Calculated properties

| formula | symmetry | method | min. Zr–1NN distance [angstrom] | largest Zr–ligand distance in the first coordination shell [angstrom] |
|---|---|---|---|---|
| HfZr5N6 | Cm | DFT (PBEsol) | 2.267 | 2.296 |